Computed values

[DFT-PBEsol] monoclinic HgCu2GeSeTe3 in Cm, using the Cu2HgGeSTe3 cell parameters: electronic DOS in a window of about ±0.2 eV centered on the Fermi energy = 0.065 states/eV per atom
[DFT-PBEsol] Sc5Tl3 in P4/mmm: electronic DOS in a window of about ±0.2 eV centered on the Fermi energy = 1.203 states/eV per atom
[WC] hexagonal FeB (iron monoboride) in P-6m2, ε = +1.5% along [1-100], all other strain components zero: electronic DOS in a window of about ±0.2 eV centered on the Fermi energy = 0.461 states/eV per atom, average vF = 3.520 10⁵ m/s
[optB88-vdW] Pd2PtC2 in C2, -4.5% biaxial strain in the (010) plane: electronic DOS in a window of about ±0.2 eV centered on the Fermi energy = 0.411 states/eV per atom